DFT results

Within DFT (PBEsol), the NbVO5(010) surface in #8 (7.4 Å film) is found to have a conduction band minimum below the vacuum level of 5.0 eV. A sheet of BiSb3Te6 in Cm (2 layers) was studied in DFT (LDA), where its conduction band minimum below the vacuum level equals 4.6 eV. An atomically thin sheet of ordered Sb2Se1.5Te1.5 in #6 (1 layer) was studied in PBE+D3(BJ) (remark: doubtful), where its conduction band minimum below the vacuum level equals 4.6 eV. A sheet of Zr2PtSe2S4 was studied in DFT (LDA), where its conduction band minimum below the vacuum level equals 5.2 eV. Within DFT (PBEsol), the ordered Cd0.5Zn0.5O(11-20) surface in #156 (6.8 Å film) is found to have a conduction band minimum below the vacuum level of 5.0 eV. the GeSi5(100) surface in #119 (3.9 Å film, hydrogen-capped) was studied in HSE06@PBE, where its conduction band minimum below the vacuum level equals 2.6 eV. Within revPBE, the (11-20) surface of Pb2SSe in R-3m (4.3 Å film) is found to have a conduction band minimum below the vacuum level of 2.8 eV. Within DFT (PBEsol), the ordered In0.5Al0.5P(010) surface in #8 (4.0 Å film) is found to have a conduction band minimum below the vacuum level of 3.8 eV. An atomically thin sheet of paraguanajuatite (bismuth selenide) (2 layers) was studied in HSE06@PBE, where its conduction band minimum below the vacuum level equals 4.9 eV. Within DFT (PBEsol), the cubic zirconium oxysulfide(001) surface (8.5 Å film) is found to have a conduction band minimum below the vacuum level of 2.9 eV. Within vdW-DF-cx, an atomically thin sheet of rucklidgeite (PbBi2Te4) in #166 (2 layers) is found to have a conduction band minimum below the vacuum level of 4.5 eV. Experimentally, Si3N4 (amorphous) has an electron affinity of 2 eV. Within DFT (PBE), the beta-silicon nitride(0001) surface (4.4 Å film) is found to have a conduction band minimum below the vacuum level of 4.6 eV. In experiments on PbSe (Fm-3m), the electron affinity is 4.2 eV. The (001) surface of rock-salt PbSe in Fm-3m (12.4 Å film) was studied in HSE06@PBE, where its conduction band minimum below the vacuum level equals 3.3 eV. Within PBE+D3(BJ), the ordered Rb0.5K0.5Br0.5I0.5(110) surface in #123 (7.1 Å film) is found to have a conduction band minimum below the vacuum level of 1.7 eV. Within DFT (PBE), an atomically thin sheet of 2H-WSSe (2 layers) (remark: doubtful) is found to have a conduction band minimum below the vacuum level of 4.5 eV. Within hybrid DFT (HSE06), the ordered In0.75Ga0.25Te0.5Se0.5(100) surface in #5 (8.1 Å film) (remark: doubtful: the cells may differ in a second way, such as a distortion that only some of them made, so their differences needn't come from the stated change) is found to have a conduction band minimum below the vacuum level of 4.4 eV.